r2SCAN+rVV10 predicts that AlNb2Te4 [P21/c] has an avg. Bader vol. (Al) of 10.8 Å3, an avg. Bader vol. (Nb) of 15.9 Å3 and an avg. Bader vol. (Te) of 35.9 Å3.

r²SCAN predicts that orthorhombic Ga9La11Rh4 [Cmmm, #65] has an avg. Bader vol. (La) of 23.6 Å3, an avg. Bader vol. (Rh) of 23.4 Å3 and an avg. Bader vol. (Ga) of 27.1 Å3.

r2SCAN+rVV10 predicts that BiICl2 [C2/m] has an avg. Bader vol. (Bi) of 21.8 Å3, an avg. Bader vol. (I) of 49.7 Å3 and an avg. Bader vol. (Cl) of 33.7 Å3.

r2SCAN+rVV10 gives tetragonal cesium tetraphenylborate [I-42m, #121] an avg. Bader vol. (Cs) of 34.5 Å3, an avg. Bader vol. (B) of 2.3 Å3, an avg. Bader vol. (C) of 11.6 Å3 and an avg. Bader vol. (H) of 7.0 Å3.